Formula  System  Functional  Remark  Hill-averaged bulk modulus [GPa]  Modulus of rigidity (Hill average) [GPa]
monoclinic Hf0.5Zr0.5O2, space group P21/c, doped with magnesium (6.25% of cation sites) and containing 3.12% compensating oxygen vacancies  σ = 0, single SQS configuration, Hf15Zr15Mg2O62  r2SCAN+rVV10  not checked against measurements  203  94
polar orthorhombic (Pca21) Hf0.5Zr0.5O2 with Te on 12.5% of the cation sites  σ = 0, single SQS configuration, Hf14Zr14Te4O64  r2SCAN meta-GGA  not checked against measurements  195  100
aluminum-doped monoclinic Hf0.5Zr0.5O2, S.G. P21/c, 6.25% cation-site doping, O-site vacancies 1.56% compensating and 3.12% uncompensated  σ = 0, single SQS configuration, Hf15Zr15Al2O61  r2SCAN+rVV10  not checked against measurements  156  86
polar orthorhombic Hf0.5Zr0.5O2 doped with 3.12% Mg (cation-site basis) with both compensating (1.56%) and uncompensated (3.12%) vacancies on the O sites  σ = 0, single SQS configuration, Zr16Hf15MgO61  HSE06 hybrid DFT  not checked against measurements  194  99
t-ZrO2:Cd (P42/nmc) with 3.12% Cd on the cation sublattice and 1.56% charge-compensating V_O on the O sublattice  σ = 0, single SQS configuration, Zr31CdO63  r2SCAN+rVV10  not checked against measurements  189  72
Si,Ce-codoped polar orthorhombic ZrO2 (Pca2₁) with 6.25% Si and 6.25% Ce on the cation sites  σ = 0, single SQS configuration, Zr28Si2Ce2O64  DFT-LDA  not checked against measurements  201  92
Ba-doped polar orthorhombic ZrO2 (Pca2₁) with Ba on 3.12% of cation sites and charge-compensating vacancies on 1.56% of O sites  σ = 0, single SQS configuration, Zr31BaO63  HSE06 hybrid DFT  not checked against measurements  192  100
monoclinic Hf0.5Zr0.5O2, space group P21/c, doped with cobalt (6.25% of cation sites) and containing 3.12% compensating oxygen vacancies  σ = 0, single SQS configuration, Hf15Zr15Co2O62  r2SCAN+rVV10  not checked against measurements  191  90
monoclinic HfO2 (P21/c) alloyed with Lu and Nb at 3.12% and 3.12% of the metal sites, respectively  σ = 0, single SQS configuration, Hf30LuNbO64  r2SCAN+rVV10  not checked against measurements  187  103
Pca2_1 HfO2:Sn with 3.12% Sn on the cation sublattice and 3.12% uncompensated O vacancies on the O sublattice  σ = 0, single SQS configuration, Hf31SnO62  r2SCAN+rVV10  not checked against measurements  214  112
monoclinic HfO2 (P21/c) alloyed with La and W at 12.5% and 6.25% of the metal sites, respectively  σ = 0, single SQS configuration, Hf26La4W2O64  r2SCAN+rVV10  not checked against measurements; the monoclinic phase is strongly distorted  162  67
polar orthorhombic (Pca21) ZrO2 with Lu on 6.25% of the cation sites and compensating vacancies on 1.56% of the O sites  stress-free, one quasi-random Zr30Lu2O63 cell  DFT (PBEsol)  not checked against measurements  205  96
polar orthorhombic (Pca21) ZrO2 with Sr on 9.38% of the cation sites and compensating vacancies on 4.69% of the O sites  stress-free, one quasi-random Zr29Sr3O61 cell  DFT (PBEsol)  not checked against measurements  180  73
polar orthorhombic (Pca21) ZrO2 with Al on 12.5% of the cation sites and compensating vacancies on 3.12% of the O sites, with the dopants filling adjacent cation planes in turn, normal to the polar phase's b axis  σ = 0, Zr28Al4O62 supercell  HSE06 hybrid DFT  not checked against measurements; the polar phase is strongly distorted  185  79
t-Hf0.5Zr0.5O2:Lu (P42/nmc) with 12.5% Lu on the cation sublattice and 3.12% charge-compensating V_O on the O sublattice  σ = 0, single SQS configuration, Hf14Zr14Lu4O62  r2SCAN+rVV10  not checked against measurements  206  60
Fe-doped polar orthorhombic HfO2 (Pca2₁) with Fe on 18.8% of cation sites and charge-compensating vacancies on 4.69% of O sites  σ = 0, single SQS configuration, Hf26Fe6O61  r2SCAN+rVV10  not checked against measurements  176  86
polar orthorhombic (Pca21) ZrO2 with Ti on 6.25% of the cation sites  σ = 0, single SQS configuration, Zr30Ti2O64  DFT (PBEsol)  not checked against measurements  184  99
o-HfO2 (Pca2₁, polar) with 6.25% of O sites vacant and uncompensated  σ = 0, Hf32O60 supercell  DFT-LDA  not checked against measurements  207  113
Gd,Sc-codoped polar orthorhombic (Pca2_1) HfO2 with Gd on 3.12% and Sc on 3.12% of the cation sites and compensating vacancies on 1.56% of the O sites  σ = 0, single SQS configuration, Hf30GdScO63  HSE06 hybrid DFT  not checked against measurements  214  110
Sb-doped polar orthorhombic Hf0.5Zr0.5O2 (Pca2₁) with Sb on 6.25% of cation sites and charge-compensating vacancies on 1.56% of O sites  σ = 0, single SQS configuration, Hf15Zr15Sb2O63  DFT-LDA  not checked against measurements  213  105
monoclinic HfO2, space group P21/c, doped with chromium (12.5% of cation sites) and containing 3.12% compensating oxygen vacancies  σ = 0, single SQS configuration, Hf28Cr4O62  r2SCAN+rVV10  not checked against measurements  208  97
Gd,Nb-codoped polar orthorhombic ZrO2 (Pca2₁) with 3.12% Gd and 3.12% Nb on the cation sites  σ = 0, single SQS configuration, Zr30GdNbO64  r2SCAN+rVV10  not checked against measurements  205  107
HfO2:(Ta,N) in the polar Pca2₁ phase, 6.25% cation-site Ta and 3.12% anion-site N  σ = 0, single SQS configuration, Hf30Ta2O62N2  DFT (PBEsol)  not checked against measurements  221  114
o-HfO2 (Pca2₁, polar) with 1.56% of O sites vacant and uncompensated  σ = 0, Hf32O63 supercell  r2SCAN meta-GGA  not checked against measurements  220  117
tetragonal (P42/nmc) HfO2 with In on 6.25% of the cation sites and Nb on 6.25% of the cation sites  stress-free, one quasi-random Hf28In2Nb2O64 cell  r2SCAN+rVV10  not checked against measurements; the tetragonal cell is distorted, and is tetragonal only on average  204  62
Sc,P-codoped polar orthorhombic HfO2 (Pca2₁) with 9.38% Sc and 9.38% P on the cation sites  σ = 0, single SQS configuration, Hf26Sc3P3O64  HSE06 hybrid DFT  not checked against measurements  155  76
t-ZrO2:Bi (P42/nmc) with 12.5% Bi on the cation sublattice and 3.12% charge-compensating V_O on the O sublattice  σ = 0, single SQS configuration, Zr28Bi4O62  r2SCAN+rVV10  not checked against measurements; the tetragonal cell is distorted, and is tetragonal only on average  182  66
Gd,Ga-codoped t-Hf0.5Zr0.5O2 (P42/nmc) with 6.25% Gd and 6.25% Ga on the cation sublattice and 3.12% of O sites vacant for charge compensation  σ = 0, single SQS configuration, Hf14Zr14Gd2Ga2O62  r2SCAN+rVV10  not checked against measurements  212  69
Tb-doped polar orthorhombic HfO2 (Pca2₁) with Tb on 12.5% of cation sites and charge-compensating vacancies on 3.12% of O sites  σ = 0, single SQS configuration, Hf28Tb4O62  DFT (PBEsol)  not checked against measurements  201  86
polar orthorhombic (Pca21) ZrO2 with Al on 6.25% of the cation sites, Y on 6.25% of the cation sites and compensating vacancies on 3.12% of the O sites  stress-free, one quasi-random Zr28Al2Y2O62 cell  DFT (PBEsol)  not checked against measurements; a more distorted form of the stress-free polar phase is lower  184  81
P21/c monoclinic Hf0.5Zr0.5O2 with 6.25% Y and 6.25% Gd cation-site substitution and 3.12% compensating O-site vacancies  σ = 0, single SQS configuration, Hf14Zr14Y2Gd2O62  r2SCAN+rVV10  not checked against measurements  185  89
polar orthorhombic (Pca21) HfO2 with Te on 6.25% of the cation sites  σ = 0, single SQS configuration, Hf30Te2O64  r2SCAN+rVV10  not checked against measurements  219  115